DFT results

NH2-terminated α-cristobalite SiO2(101) (4.9 NH2/nm²), band of the rock of NH2 bonded to Si (mixed with the motion of the slab's own bonds; Si-N stretch of NH2 bonded to Si; 9 modes per cell), in-plane cell area of 1.6 nm² by r2SCAN+rVV10 (remark: one of several forms of this termination) -> share of the named motion in the band 69 %